Simulation summary

formula, space group, theory, electronic DOS at the Fermi energy [per eV per atom]
Y₃RhPd₂, "P4/mmm, no. 123", r2SCAN, 0.58
PaCuGe, P-6m2, r2SCAN, 0.37
B1 AgF, -, r2SCAN, 0.055
TaNb₁₄Rh, "Cmmm, no. 65", r2SCAN, 1.14
Zr3Te2S4, P3m1, r2SCAN+rVV10, 0.12
Sc3Ti2NbN6, C2/m, r2SCAN, 0.34
La₈Ge₅Sb, "I-4, no. 82", r2SCAN, 0.72
EuUTe₄, "Imm2, no. 44", r2SCAN+rVV10, 0.83
LaIrGe, "P2₁3, no. 198", r2SCAN, 0.28
AgAuIn₂, "Amm2, no. 38", r2SCAN, 0.30
Sc₄RhPt₃, "P4/mmm, no. 123", r2SCAN, 0.53
BiNbNiSe₃, "P2₁/m, no. 11", r2SCAN, 0.38
HfZnAl, P-6m2, r2SCAN, 0.31
ZrNi₂Pt, "P4/mmm, no. 123", r2SCAN, 0.31
Hf6AlSn, P4/mmm, r2SCAN, 0.75
Ta6Mo5Si, Immm, r2SCAN, 0.51